Computed values

ScZr2V3N3 [Pmm2] / DFT-r2SCAN / net spin moment: 0.01 μB/atom